We ran r2SCAN with semicore states on an In atom (bonded to 6 O at 2.12 to 2.32 Å) in amorphous In-Zn mixed oxide with a molar In-to-Zn ratio of 5:1 (quenched sample no. 4, free of defects) (remark: such values missed their lab check, which had only other elements; a learned potential made the glass) and found that its C_Q(¹¹⁵In) is 210 MHz.

We ran r2SCAN meta-GGA on interstitial O in amorphous In-Ga-Zn oxide (In:Ga:Zn = 4:2:3) (at a site where it rests at charge 0 as a peroxide ion, with O bonded to In at 2.14 Å, In at 2.25 Å, In at 2.34 Å, and O bonded to In at 2.15 Å) (remark: a learned potential made the glass; not checked against measurements, and a related check on crystals missed; a single hole may be bound too weakly; one site in one model; includes a lasting rearrangement of the glass) and found that its (-/2-) charge transition level below the CBM is 0.64 eV and its (-/2-) charge transition level above the VBM is 0.48 eV.

We ran r2SCAN meta-GGA on Os on Cd's site in zinc-blende CdTe (F-43m) (net spin 1 μB at charge +1 and 2 μB at charge 0) (remark: the spin is unsure; from an extrapolated curve; such barriers missed their lab check, and real ones can be far lower) and found that its classical electron trapping barrier from configuration-coordinate potential energy curves, defect charge +1 before capture is 0.08 eV and its classical hole trapping barrier from configuration-coordinate potential energy curves, defect charge 0 before capture is 0.44 eV.

We ran RPBE at r2SCAN's lattice on the phosphorus–chlorine complex (P_Te–Cl_Te) in zincblende zinc telluride (defect charge 0, Cs point symmetry) and found that its average distance between the defect P and its 4 neighbouring Zn atoms in a supercell of 64 lattice sites sampled at a single k-point is 2.323 Å and its average distance between the defect Cl and its 3 neighbouring Zn atoms in a supercell of 64 lattice sites sampled at a single k-point is 2.606 Å.

When a shorted capacitor of polar (Pca21) Hf0.5Zr0.5O2 (001) between Mo(110) electrodes (8 cation planes thick, ordered alloy, bcc Mo strained to fit the film, single domain, polarization counted from cubic fluorite, with Sn in place of all the outermost cations at its top interface) is calculated with RPBE on r2SCAN+rVV10 geometries (remark: not checked against measurements; an interface reacted; such voltages were far off in lab checks, mostly with the wrong sign), the (φn^top − φn^bottom)/e at zero displacement field is 0.55 V.

We ran PBEsol ΔSCF on r2SCAN+rVV10 geometries on a C atom (bonded to 3 H and Si; one of 3 alike) of intact adsorbed SiMe3Cl on bare zinc-blende ZnS(110) (surface coverage 0.82 nm⁻²) (remark: not checked against measurements) and found that its C 1s core-electron binding energy shift (ΔCEBE) from the C site with 3 H and one Si as bonded neighbours in an isolated SiMe3Cl molecule is -0.09 eV.

We ran PBEsol on HSE06 geometries on a substitutional gold impurity at the gallium site (Au_Ga) in cubic gallium monophosphide (charge +1, spin 3/2, about Td symmetry, nucleus: Ga with 4 P at 2.35 to 2.37 Å, 3.85 Å from the atom with the most spin, mean of 12 alike) (remark: the ground state is unsure; a mean over unlike nuclei or directions; not a gapped ground state in this method; the isotropic part lacks core polarization) and found that its isotropic hf interaction constant a of ⁶⁹Ga is -0.84 MHz and its Ga-69 dipolar hyperfine constant A_dip (A∥ = A_iso + 2A_dip) is 1.63 MHz.

We ran r2SCAN meta-GGA on tetragonal ruthenia (P42/mnm) (rutile-type, [100] uniaxial tension, all other stress components relaxed) (remark: run without spin, though a magnetic state lies lower at the highest stress) and found that its Cauchy stress at 15% tensile strain is 26.9 GPa.